Calculated properties

Q: What does HSE06 on r²SCAN geometries give for an O atom (bonded to 3 In; 1.57 Å from the defect) at interstitial H (charge -1; as a hydroxyl; nearest metals Ga at 2.3 Å, In at 2.5 Å, Ga at 2.5 Å, In at 2.6 Å and In at 2.9 Å) in amorphous In-Ga-Zn-O (In:Ga:Zn = 3:2:1) (remark: such values missed their lab check; a learned potential made the glass; metals trap two of the electrons, and in HSE06 such forms are almost never as stable as charge +1; includes a lasting rearrangement of the glass)?
A: The C_Q (e²qQ/h) of ¹⁷O is 4.14 MHz.